Calculated properties

Task: estimate the LDA result for P21/c-phase ZrO2 with 6.25% of cation sites Gd, 3.12% of cation sites Si and 1.56% of O sites vacant to compensate charge (zero external stress, random alloy modelled by one Zr29Gd2SiO63 SQS) (remark: not checked against measurements).
Answer: shortest pseudocubic lattice parameter 5.112 Å, pseudocubic lattice parameter bpc, with apc ≤ bpc ≤ cpc 5.173 Å and longest pseudocubic lattice parameter 5.285 Å

Task: estimate the HSE06 on r2SCAN geometries result for an In atom (bonded to 6 O; 3.34 Å from the defect) at interstitial H (charge -1; as H on metal; nearest metals In at 1.8 Å, In at 1.9 Å, Zn at 3.1 Å, In at 3.3 Å and Ga at 3.3 Å) in amorphous indium gallium zinc oxide with an atomic ratio of In:Ga:Zn = 4:1:1 (remark: such values missed their lab check, which had only other elements; a learned potential made the glass; usually not the lowest form at this charge; the sign means little, as η is near 1).
Answer: C_Q(¹¹⁵In) 303 MHz

Q: What does PBEsol on r2SCAN+rVV10 geometries give for a slab model of the monoclinic ZrO2 (-101) surface (P21/c, free-standing, 8 cation layers) (bare slab subjected to a biaxial strain of +3%) (remark: not checked against measurements)?
A: The E_surf (mean of both faces, relative to the equally strained crystal) is 1.18 J m-2, the excess energy over the strain-free bulk monoclinic polymorph (P21/c) is 428.7 meV per cation, the energy of the corresponding bulk at the same strain with respect to unstrained monoclinic (P21/c) bulk is 83.9 meV per cation and the absolute electrostatic potential energy difference between the vacuum regions on either side of the slab is 0.00 eV.

Q: What does transition-state theory on r2SCAN+rVV10 give for the reaction [C6H6N]* + MoCl5 → Cl* + [C6H6N]MoCl4 at a full inhibitor layer of aniline (bound by aniline → C6H6N* + ½ H2; 4.3 per nm²) on pristine NiAl(110) (A = 0.92 nm², P = 10 Pa) (remark: not checked against measurements; a lower path may exist; from a constrained structure, not a true saddle; other bonds change too; the top may be a constrained point on the way into the layer; with estimated vibrations)?
A: The base-10 logarithm of the reverse rate coefficient in s⁻¹ at 400 °C is -7.1.

Task: estimate the PBEsol result for ThCr2Si2-type BaRu2As2 (r2SCAN-relaxed structure).
Answer: Sharvin conductance per unit area through the (001) plane 0.218 ×10¹⁵ S/m², Sharvin conductance per unit area through the (100) plane 0.298 ×10¹⁵ S/m², Sharvin conductance per unit area through the (110) plane 0.286 ×10¹⁵ S/m², Sharvin conductance per unit area through the (101) plane 0.296 ×10¹⁵ S/m² and Sharvin conductance per unit area through the (111) plane 0.284 ×10¹⁵ S/m²

Q: What does r2SCAN give for a Zn atom (neighbours O at 1.97, 1.99, 2.00 and 2.25 Å; H at 1.75 Å; nearest metal Zn at 2.89 Å; 1.75 Å from the defect) at interstitial H (charge 0; as H on metal; nearest metals Zn at 1.7 Å, Zn at 1.9 Å, In at 2.7 Å, Ga at 3.1 Å and In at 3.3 Å) in amorphous indium gallium zinc oxide with an atomic ratio of In:Ga:Zn = 3:1:2 (remark: a learned potential made the glass; the structure isn't a minimum in HSE06; the isotropic part lacks core polarization; this form is never the stable one in HSE06)?
A: The isotropic part of the ⁶⁷Zn hyperfine interaction is -16.4 MHz, the smallest-magnitude principal component of the zinc-67 hyperfine interaction is -1.5 MHz, the intermediate-magnitude principal value of the ⁶⁷Zn hyperfine tensor is -18.6 MHz and the principal value of A(⁶⁷Zn) with the largest magnitude is -29.1 MHz.

Q: What does r2SCAN on r2SCAN+rVV10 geometries give for a C atom (bonded to H and 2 C; one of 4 alike) of intact adsorbed benzotriazole on Mo(110)-(2×1)-O (θ = 1/2, 3-fold hollow sites) (at a coverage of 0.89/nm²)?
A: The ground-state Bader charge of C is 0.11 e, the atoms-in-molecules (AIM) charge on C with the core vacancy present and its charge counted is -1.24 e, the gain in QTAIM electron population of the adsorbate due to the core hole (exaggerates the charge transfer) is 0.85 and the spread of the C 1s initial-state shifts across like atoms (highest minus lowest) is 0.26 eV.

Q: What does RPBE//rev-vdW-DF2 give for breakdown of CH3N(C)CH2CN(CH)CH3 already adsorbed on nickel (111) into CH3N(C)CH2C* and CH3NCH* (remark: not checked against measurements)?
A: The reaction energy with each species adsorbed separately is -0.89 eV.

Q: What does binary-encounter-Bethe (BEB) theory on Hartree-Fock orbitals with an ωB97M-V threshold give for gaseous MoHF3 (name: trifluorohydridomolybdenum) (remark: not checked against measurements; Hartree-Fock's electronic state may differ from DFT's)?
A: The rate coefficient for ionization by electron impact (Maxwell–Boltzmann distribution, k_BT_e = 2 eV) is 8.2e-17 m³/s, the rate coefficient for ionization by electron impact (Maxwell–Boltzmann distribution, k_BT_e = 3 eV) is 7.2e-16 m³/s, the rate coefficient for ionization by electron impact (Maxwell–Boltzmann distribution, k_BT_e = 5 eV) is 5.5e-15 m³/s and the rate coefficient for ionization by electron impact (Maxwell–Boltzmann distribution, k_BT_e = 10 eV) is 3.5e-14 m³/s.

Q: What does r2SCAN + a Boltzmann size-effect model give for D022 niobium trialuminide (J ∥ [010] on (101), single crystal, diffuse surfaces with p = 0, Strukturbericht D0_22) (remark: not checked against measurements; its bulk resistivity comes from a calculation that missed its lab check)?
A: The electrical resistivity at T = 295 K for a square cross-section interconnect line with 5 nm width is 175 micro-ohm cm, the electrical resistivity at T = 295 K for a square cross-section interconnect line with 10 nm width is 103 micro-ohm cm and the electrical resistivity at T = 295 K for a square cross-section interconnect line with 20 nm width is 65.7 micro-ohm cm.

Task: estimate the harmonic transition-state theory on r2SCAN+rVV10//rev-vdW-DF2 result for CH3CCHCCH2_ad → CH2CCHCCH2_ad + H_ad on the (010) facet of ScSi terminated by both Sc and Si (axis lengths c < a < b) (remark: the same calculation in rev-vdW-DF2 missed its lab check on barriers).
Answer: 200 °C forward rate constant, log10(k/s⁻¹) 1.9, 300 °C forward rate constant, log10(k/s⁻¹) 3.8, 400 °C forward rate constant, log10(k/s⁻¹) 5.1 and log10(k_rev/s⁻¹) at 300 °C, per site at unit coverages 2.9

Task: estimate the r2SCAN+rVV10//rev-vdW-DF2 result for the reaction SiI2* → SiI* + I* on Si-terminated tetragonal WSi2(112) (remark: the same calculation in rev-vdW-DF2 missed its lab check; a pose with a barely broken bond is lower; the saddle is mainly another motion than the bond's breaking).
Answer: activation energy (Ea) relative to the adsorbed reactant state 0.10 eV

Q: What does binary-encounter-Bethe (BEB) theory on Hartree-Fock orbitals with an ωB97M-V threshold give for gaseous Mo(PhEt)(CO)2 (name: dicarbonyl(ethylbenzene)molybdenum) (remark: not checked against measurements; Hartree-Fock's electronic state may differ from DFT's)?
A: The rate coefficient for ionization by electron impact (Maxwell–Boltzmann distribution, k_BT_e = 2 eV) is 2e-15 m³/s, the rate coefficient for ionization by electron impact (Maxwell–Boltzmann distribution, k_BT_e = 3 eV) is 1e-14 m³/s, the rate coefficient for ionization by electron impact (Maxwell–Boltzmann distribution, k_BT_e = 5 eV) is 4.8e-14 m³/s and the rate coefficient for ionization by electron impact (Maxwell–Boltzmann distribution, k_BT_e = 10 eV) is 2.1e-13 m³/s.

Task: estimate the scalar-relativistic r2SCAN result for a pair of neutral P and Cr atoms in vacuum (lowest-lying state found, measured from the free-atom dissociation limit) (remark: not checked against measurements).
Answer: pair potential V(r) at r = 0.2 Å 6985.2 eV, pair potential V(r) at r = 0.25 Å 4475.2 eV, pair potential V(r) at r = 0.3 Å 2965.3 eV, pair potential V(r) at r = 0.35 Å 2010.1 eV, pair potential V(r) at r = 0.4 Å 1411.4 eV and pair potential V(r) at r = 0.45 Å 1023.9 eV

Task: estimate the harmonic transition-state theory on rev-vdW-DF2 result for the reaction SiHOC(CH3)(CHC(CH3)(O))* → acac* + SiH* on Rh(211) (acac: acetylacetonate) (remark: this method missed its lab check on barriers).
Answer: log10(k_rev/s⁻¹) at 300 °C, per site at unit coverages 6.5

Task: estimate the r2SCAN+rVV10 result for a free-standing (0001) film of 8 cation layers cut from α (corundum, R-3c) Al2O3 (indexed on a 4.8 × 4.8 × 13.0 Å cell, bare) (remark: not checked against measurements).
Answer: surface stress fxx (x along the 4.75 Å cell edge, tensile > 0) -4.44 N/m, surface stress f⊥ (perpendicular to the 4.75 Å cell edge, positive for tension) -4.43 N/m and surface shear stress magnitude along the 4.75 Å cell vector 0.00 N/m